## tetragonal Ni5SbTe2 (space group I4/mmm)
SOGGA results
remark: doubtful: it includes the strain energy of another functional's geometry
formation energy from the elements: -0.21 eV atom⁻¹

## orthorhombic Na2PdO2 (space group Cmc21)
r2SCAN results
formation energy from the elements: -1.23 eV atom⁻¹

## orthorhombic Sn5Si2C (space group Cmm2)
MACE-MPA-0 (machine-learned potential) results
remark: doubtful: it relaxed to a cell whose proportions differ from the given one's by over 8%
formation energy from the elements: 0.31 eV atom⁻¹

## monoclinic Sr2ZnCd3Ga2Si2 (space group C2)
PET-OMat-S (machine-learned potential) results
formation energy from the elements: -0.30 eV atom⁻¹

## rhombohedral KNaSr2Br6 (space group R3)
HSE06 results
formation energy from the elements: -2.15 eV atom⁻¹

## cubic Ge3P4 (space group P-43m)
PBEsol results
formation energy from the elements: 0.02 eV atom⁻¹

## orthorhombic TlLiCu2Br4 (space group I222)
PBEsol results
formation energy from the elements: -0.78 eV atom⁻¹

## rhombohedral BeZn4SSe4 (space group R3m)
r2SCAN+SOC results
formation energy from the elements: -0.87 eV atom⁻¹